Computed values

When Al4 Co5 Ge1 [P4/mmm] (ε_[001] = -0.5%, uniaxial) is calculated with LDA, the calculated energy band gap is 0.00 eV.

We ran HSE06 on S4 Sn3 Te4 Ti1 [P2/m] and found that its calculated energy band gap is 0.00 eV.

We ran r²SCAN on C1 Ga1 N1 Si1 [P3m1] and found that its calculated energy band gap is 3.32 eV.

We ran HSE12 on La1 Sc1 Si2 [Amm2] and found that its calculated energy band gap is 0.00 eV.